At the r²SCAN level, a Si vacancy with added 2 H near the interface of SiO2 on the polar faces of 4H-SiC (0.7 Å into the 4H-SiC from interface 1, the Si face, (0001), of 4H-SiC against SiO2) (remark: one site in one model; one charge is only metastable; the passivant doesn't stay bonded at the defect; the defect moves or rebonds away from this site; includes a wider rearrangement of the stack; its depth differs with its charge; a broken-symmetry spin state; the same calculation in HSE06 missed its lab check) shows a +4/0 CTL referenced to the 4H-SiC VBM of -0.33 eV and a +2/0 CTL referenced to the 4H-SiC VBM of -1.05 eV.